DFT results

At the r2SCAN level, a (1 1 0)-oriented surface of L10 NiFe (No. 123) (7.0 Å film) shows a net magnetization of 1.87 μB per atom. At the HSE06@PBE level, a two-dimensional crystal of GaSe (gallium(II) selenide) shows a computed bandgap of 2.51 eV. According to PBE, Be4 S1 Se3 Te6 Zn6 (No. 6) has an average distance from Se to the nearest atom of 2.213 Å and an average distance from S to the nearest atom of 2.104 Å. According to r2SCAN, a neutral H interstitial in NaPt3B (P6/mmm) (30-atom cell, from the pure elements) has a formation energy of 0.19 eV. According to PBEsol, a neutral missing Te atom in NiTe2 (nickel ditelluride) (No. 205) (24-atom cell) has a mean radial displacement of the defect's first coordination shell (positive outward) of 0.132 Å and a largest atomic shift in the host crystal of 0.160 Å. At the r2SCAN level, WCrGe2Si2 (Amm2) (remark: doubtful) shows a N(E) within ~0.2 eV of EF of 0.097 states/eV per atom. At the PBE level, a neutral Nb-on-Mo antisite (site 2 of 3) in Mo3 Nb1 S8 (No. 25) (24-atom cell) (remark: doubtful) shows a N(E) within ~0.4 eV of EF of 0.355 states/eV per atom. According to PBE0@PBE, a (11-20)-oriented surface of Al2 In1 N3 (No. 156) (9.8 Å film) has a computed Eg (direct) of 2.855 eV. At the optB88-vdW level, a (10-10)-oriented film of ZnO (zinc(II) oxide) (about 11 Å thick, with Ni for the outermost Zn) shows a net magnetization of 0.25 μB per atom. At the PBE level, O8 Ti2 V1 Zr1 (No. 21) shows a crystal density of 4.145 g/cm^3, an average nearest-neighbor distance ⟨dNN⟩ of 1.951 Å, an a-axis length of 5.444 Å, a lattice constant b of 9.880 Å, a unit cell dimension c of 5.451 Å and a V–neighbour distance averaged over the 6 closest atoms of 1.940 Å. At the SCAN level, N6 Sc5 Y1 (No. 12) (remark: doubtful: it includes the strain energy of another functional's geometry) shows an enthalpy of formation of -2.16 eV per atom. According to r2SCAN, a (1 0 0)-oriented surface of Ca1 Ge1 Sr1 (No. 62) (8.2 Å film) has an ionisation energy of 2.22 eV. At the r2SCAN+D3(BJ)-ATM level, the (110) surface of chalcopyrite AgInSe2 (I-42d) (8.6 Å film) shows an ionisation energy of 5.89 eV. At the LDA level, CuAu-ordered Ga2SbAs shows a Debye temperature (elastic) of 292.7 K. At the PBE level, a (10-10)-oriented surface of ZrN (zirconium mononitride) (No. 194) (11.0 Å film) (remark: doubtful: it includes the strain energy of another functional's geometry) shows a specific surface energy of 1.51 J m⁻². According to LDA, a (1 0 0)-oriented surface of FeB-type titanium monosilicide (No. 62) (9.8 Å film) has an E_vac − EF of 3.17 eV. According to PBE0@PBE, Cd2 S1 Te2 Zn1 (No. 8) has a computed Eg (direct) of 2.079 eV. At the rev-vdW-DF2 level, Pd1 S1 Se1 (No. 14) shows an a-axis length of 5.754 Å, a lattice constant b of 7.414 Å and a unit cell dimension c of 5.679 Å. At the LDA level, GeC (germanium carbide) (No. 166) shows a computed Eg (direct) of 1.720 eV. According to PET-OMat-S (machine-learned potential), C2 In1 V1 (No. 160) has a B0 of 133 GPa. According to LDA, a (1 0 0)-oriented surface of beta-GaAlO3 (5.8 Å film) has an electron affinity (EA) of 3.88 eV. According to optB88-vdW, a sheet of WMoO6 (Amm2) (1 layer) (remark: doubtful) has an E_vac − EF of 8.23 eV. According to PBE, a (1 1 0)-oriented surface of gupeiite (triiron silicide) (4.0 Å film) has an E_vac − EF of 4.67 eV. At the PBEsol level, Mg2 O6 Sn1 Ti1 (No. 146) shows an enthalpy of formation of -2.61 eV per atom.